amorphous indium gallium zinc oxide with an atomic ratio of In:Ga:Zn = 2:1:3, 12 O atoms (those within 4 Å of the defect) at an O vacancy (charge 0; the missing O was bonded to 1 In and 2 Zn; nearest metals Zn at 1.2 Å, In at 1.8 Å, Zn at 2.5 Å, Zn at 3.3 Å and Zn at 3.3 Å) / DFT (r2SCAN) (remark: not checked against measurements; a learned potential made the glass) / mean initial-state O 1s binding-energy shift (relative to the same atoms without the defect) 0.09 eV
bixbyite In2O3 (space group Ia-3, #206), hafnium–aluminum complex (Hf_In–Al_In), charge +1, on the In site with 6 O at 2.18 Å and the In site with 6 O at 2.13 to 2.23 Å, atom: O with 1 Al at 2.05 Å, 1 Hf at 2.07 Å and 2 In at 2.30 to 2.32 Å, 2.0 Å from the defect / HSE06 ΔSCF on r2SCAN geometries (remark: such values missed their lab check) / core-level O 1s binding-energy shift (relative to the perfect crystal) 0.40 eV
a regular Ge-Ge bond with added N near the interface of GeO2 on Ge(001), 1.1 Å into the Ge from interface 1 / hybrid DFT (HSE06) (remark: one site in one model) / net spin moment (charge state 0) 1 μB / length of the N atom's shortest bond, to Ge (charge state 0) 1.860 Å / intrinsic atomic orbital (IAO) charge of the N atom (charge state 0) -0.91 e / largest Hirshfeld spin of one atom, on Ge (charge state 0) 0.41 μB
hydroxylated α-cristobalite SiO2(101) (single silanols, 4.9 OH/nm²), band of the bend of CH bonded to two C and Hf (the 6th highest in wavenumber of 7 such; one mode per cell) at the reacting site after the step O-H* + Hf(MeCp)2Me(OMe) → O-Hf(MeCp)Me(OMe)* + MeCpH, cell area 1.6 nm² / DFT (PBEsol) (remark: not checked against measurements; the product may have lower forms) / infrared intensity (per cell, field normal to the surface) 10 km/mol
amorphous In-Zn-O with In:Zn = 1:3, O vacancy holding one H (charge 0; as H on metal; the missing O was bonded to 1 In and 3 Zn; nearest metals Zn at 1.6 Å, In at 2.1 Å, Zn at 2.1 Å, Zn at 2.1 Å and Zn at 3.1 Å) / LAK on r2SCAN geometries (remark: not checked against measurements; a learned potential made the glass; it may ionize in a larger cell; this form is never the stable one in HSE06) / standard deviation of the whole ESR pattern from In, Ga and H hyperfine splittings 76.9 mT / standard deviation of the whole ESR pattern from In, Ga and H hyperfine splittings (without the nucleus that adds most) 3.3 mT / participation ratio of the spin (as a share of a cell of about 150 atoms) 0.088
the aqueous cleavage of the Si-H bond of SiH(SiH3)(OH)-H (a cluster model of silicon) by HF, 3 further explicit waters, etchant at 1 mol/L, associative path / PBE0-D3(BJ)/SMD//B3LYP-D4 (remark: this method missed its lab check) / Gibbs energy of the reactant complex relative to the separated reactants (25 °C) 15.7 kJ/mol / Gibbs energy of the intermediate relative to the separated reactants (adduct, 25 °C) 53.9 kJ/mol / Gibbs energy of the second transition state relative to the separated reactants (Si-H breaks and H transfer, 25 °C) 56.2 kJ/mol / Gibbs energy of the product complex relative to the separated reactants (25 °C) -64.2 kJ/mol
O vacancy with added NH near the interface of amorphous SiO2 on amorphous InGaZnO4, depth in a-InGaZnO4 = 2.2 Å, relative to interface 1 / hybrid DFT (HSE06) (remark: one site in one model; a metastable level; the glass itself may hold the carrier; includes a wider rearrangement of the stack; this method missed its lab check) / transition level above valence band of amorphous InGaZnO4 (+2/+1) 2.05 eV
HfSiO4 (space group I4_1/amd, #141), tin atom occupying a hafnium lattice site (Sn_Hf), charge +1, spin 1/2, about C1 symmetry, nucleus: Hf with 8 O at 2.05 to 2.28 Å, 2.12 Å from the atom with the most spin / hybrid DFT (HSE06) / net spin on the atom (in its Voronoi cell) -0.013 electrons / net p spin on the atom (in its PAW sphere) -0.001 electrons / net d spin on the atom (in its PAW sphere) -0.012 electrons
HBr/GaN(10-10) (3.0 molecules nm⁻² adsorbed on the clean surface), removal of one surface atom as GaBr3(g), 0.99 nm² surface cell / HSE06//r2SCAN+rVV10 (remark: not checked against measurements; an upper bound) / removal energy (at the easiest site found, with any ligands taken from the surface) 7.55 eV
H2* → 2 H* on Al/Rh-terminated RhAl(110) with 13.8 H atoms per nm² preadsorbed, surface cell area 1.01 nm² / optB88-vdW//rev-vdW-DF2 (remark: not checked against measurements) / reaction energy (each species adsorbed separately) 0.09 eV
Ru (space group P6_3/mmc, #194), pair of substitutional titanium (replacing ruthenium) and interstitial boron atoms, separated by 3.57 Å, 2 host atoms adjacent to both, 6 Ru around B, 96-site supercell / DFT (r2SCAN) / shortest B-Ru distance 2.01 Å
Si(100)-(2×1) with the dangling bond of every dimer atom saturated by one F, surface Si atom (bonded to 3 Si, and to I of the adsorbate; 1.5 Å below the adsorbate-free surface's top heavy atom) beside reacted SiH2I2 (split into FH2ISi (with F from the slab, with no bond to the surface) and I (on Si)), adsorbed at an areal density of 0.85/nm² / r2SCAN+rVV10 (remark: other products may be lower) / shortest bond length Si-Si 2.35 Å / longest bond length Si-Si 2.41 Å / bond length Si-I (to the adsorbate) 2.45 Å